First-principles data

r²SCAN+rVV10 predicts that a (001) slab of ZrO2 in the monoclinic P21/c phase between shorted Ru(0001) capacitor plates (8 cation planes thick, clamped to the polar phase's lattice, twofold axis a along the polar phase's long axis, hcp Ru strained to fit the film, abrupt single-domain model) (remark: not checked against measurements; the electrode is strained by up to 5.5%) has a change in the capacitor's total energy on going from the polar film to this phase of -21 meV per formula unit and a part of the energy relative to the polar capacitor that comes from the two interfaces and the field of 0.09 J/m².
PBEsol with a finer k-mesh on r²SCAN+rVV10 geometries gives a shorted capacitor of tetragonal (P42/nmc) Hf0.5Zr0.5O2 (100) between Si-ended CoSi2(001) electrodes (8 cation planes thick, ordered alloy, clamped to the polar phase's lattice, pseudocubic indices, fourfold axis in the plane along the polar phase's long axis, fluorite-type CoSi2 strained to fit the film, abrupt single-domain model) (remark: not checked against measurements; the electrode is strained by up to 5.1%; the film didn't stay uniform, so its phase and any polarization are only the starting ones) a change in the capacitor's total energy on going from the polar film to this phase of 38 meV per formula unit.
PBEsol on r²SCAN+rVV10 geometries gives a (001) slab of HfO2 in the monoclinic P21/c phase between shorted Mo(110) capacitor plates (8 cation planes thick, clamped to the polar phase's lattice, twofold axis a along the polar phase's long axis, bcc Mo strained to fit the film, abrupt single-domain model) (remark: not checked against measurements) a change in the capacitor's total energy on going from the polar film to this phase of -26 meV per formula unit and a part of the energy relative to the polar capacitor that comes from the two interfaces and the field of 0.27 J/m².